At the PBEsol level, In2Pd6Sc [P-62m] shows a calculated band gap of 0.00 eV.

At the r2SCANh level, monoclinic tetrathiafulvalene (C6H4S4) ((001) in-plane biaxial strain of +0.5%) shows a calculated band gap of 2.11 eV.